According to PBEsol, Chevrel-phase BaMo₆S₈ (+0.8% biaxial strain in the (0001) plane) (remark: doubtful) has a mean density of states in a window of roughly ±0.4 eV centred on EF of 0.485 states/eV per atom.